With SevenNet-0 (machine-learned potential), we obtain for La3Pd2NiSn3 [P-62m] a lowest zone-center optical phonon frequency (negative if imaginary) of 57.33 1/cm.
With DFT-PBEsol, we obtain for Ag2Te2S [C2/m] a lowest zone-center optical phonon frequency (negative if imaginary) of 28.18 1/cm.
With SevenNet-0 (machine-learned potential), we obtain for Fe6SiGe2 [P-62m] a lowest zone-center optical phonon frequency (negative if imaginary) of 81.84 1/cm.
Calculations on Ga2AlNP2 [I-4m2] with PET-OMat-S (machine-learned potential) yield a lowest zone-center optical phonon frequency (negative if imaginary) of 115.2 1/cm.
Calculations on VCr5 [Cmmm] with MACE-MPA-0 (machine-learned potential) yield a lowest zone-center optical phonon frequency (negative if imaginary) of 176.5 1/cm.
Calculations on Mn4GaC2As [P-6m2] with PET-OMat-S (machine-learned potential) yield a lowest zone-center optical phonon frequency (negative if imaginary) of 70.31 1/cm.
With Stillinger-Weber (force field), we obtain for Zn2SeTe [Cm] a lowest zone-center optical phonon frequency (negative if imaginary) of 71.15 1/cm.
With PET-MAD-S 1.6 (machine-learned potential), we obtain for SrRuPF [P4/nmm] a lowest zone-center optical phonon frequency (negative if imaginary) of 72.65 1/cm.
Calculations on In2Sb2Se3Te3 [C2/m] with rVV10 yield a lowest zone-center optical phonon frequency (negative if imaginary) of -38.70 1/cm.
With DFT-PBEsol, we obtain for InBiO4 [Cmmm] a lowest zone-center optical phonon frequency (negative if imaginary) of 58.14 1/cm.
With PET-OMat-S (machine-learned potential), we obtain for MgPt2Al [I4/mmm] a lowest zone-center optical phonon frequency (negative if imaginary) of 65.58 1/cm.
Calculations on MgSc2Zn [P4/mmm] with DFT-PBEsol yield a lowest zone-center optical phonon frequency (negative if imaginary) of 150.6 1/cm.
With PET-OMat-S (machine-learned potential), we obtain for BaRhAg2In4 [R-3m] a lowest zone-center optical phonon frequency (negative if imaginary) of 45.55 1/cm.
Calculations on MoNi5 [P-62m] with EAM (force field) yield a lowest zone-center optical phonon frequency (negative if imaginary) of 113.0 1/cm.
With SevenNet-0 (machine-learned potential), we obtain for CaAuZn3 [Cmcm] a lowest zone-center optical phonon frequency (negative if imaginary) of 24.61 1/cm.
Calculations on Ti6Ni2N [C2/m] with DFT-PBEsol yield a lowest zone-center optical phonon frequency (negative if imaginary) of 110.5 1/cm.
With SevenNet-l3i5 (machine-learned potential), we obtain for Ag4Al7 [C2/m] a lowest zone-center optical phonon frequency (negative if imaginary) of 47.54 1/cm.
With SevenNet-0 (machine-learned potential), we obtain for Mg3Ru2PtSn3 [P-62m] a lowest zone-center optical phonon frequency (negative if imaginary) of 56.39 1/cm.
Calculations on ScInN2 [P3m1] with MACE-MPA-0 (machine-learned potential) yield a lowest zone-center optical phonon frequency (negative if imaginary) of 79.18 1/cm.
Calculations on YNi6Ge6 [P6/mmm] with PET-OMat-S (machine-learned potential) yield a lowest zone-center optical phonon frequency (negative if imaginary) of -48.90 1/cm.
Calculations on Sc6AgTe2 [P-62m] with DFT-PBEsol yield a lowest zone-center optical phonon frequency (negative if imaginary) of 82.60 1/cm.
Calculations on HfTi4C5 [I4/m] with MACE-MPA-0 (machine-learned potential) yield a lowest zone-center optical phonon frequency (negative if imaginary) of 202.5 1/cm.
With PET-MAD-S 1.6 (machine-learned potential), we obtain for Nb2VC2 [C2/m] a lowest zone-center optical phonon frequency (negative if imaginary) of 159.0 1/cm.
With BEEF-vdW, we obtain for CoPd2 [Immm] a lowest zone-center optical phonon frequency (negative if imaginary) of 124.1 1/cm.
With PET-OMAD-S (machine-learned potential), we obtain for Sn2GeSe3 [P3m1] a lowest zone-center optical phonon frequency (negative if imaginary) of 20.03 1/cm.
Calculations on Sc4O [Cmce] with MACE-MPA-0 (machine-learned potential) yield a lowest zone-center optical phonon frequency (negative if imaginary) of 107.0 1/cm.
With DFT-PBEsol, we obtain for LiNbOsSn [F-43m] a lowest zone-center optical phonon frequency (negative if imaginary) of 176.9 1/cm.
With PET-OMat-S (machine-learned potential), we obtain for TaNb2C2 [R-3m] a lowest zone-center optical phonon frequency (negative if imaginary) of 117.3 1/cm.
With PET-OMat-S (machine-learned potential), we obtain for FeBi2 [I4/mcm] a lowest zone-center optical phonon frequency (negative if imaginary) of -69.49 1/cm.
Calculations on Zr5RuCo4 [P4/mmm] with MACE-MPA-0 (machine-learned potential) yield a lowest zone-center optical phonon frequency (negative if imaginary) of 39.17 1/cm.
Calculations on Pt5Al [C2/m] with DFT-PBEsol yield a lowest zone-center optical phonon frequency (negative if imaginary) of 54.92 1/cm.
Calculations on GaAlSeS [P3m1] with rVV10 yield a lowest zone-center optical phonon frequency (negative if imaginary) of 74.91 1/cm.